Computed values

PtNi3Si4 in R3, biaxial ε∥ = -4.5%, (0001) plane | PET-OMAD-S (machine-learned potential) | elastic strain energy 23.48 meV/atom | average in-plane stress (σxx + σyy)/2 (tensile > 0) -6.429 GPa